DFT results

| crystal | system | functional | remark | quadrupole coupling C_Q of ⁶⁷Zn [MHz] |
|---|---|---|---|---|
| underdense amorphous InGaZnO$_{4}$ of density 4.75 g/cm³ | Zn atom (bonded to 3 O; 3.20 Å from the defect) at interstitial H (charge +1; as a hydroxyl; nearest metals Ga at 2.4 Å, Zn at 2.5 Å, Zn at 2.7 Å, Zn at 2.7 Å and Zn at 3.2 Å) | HSE06 on r²SCAN geometries | such values missed their lab check; a learned potential made the glass | 57.5 |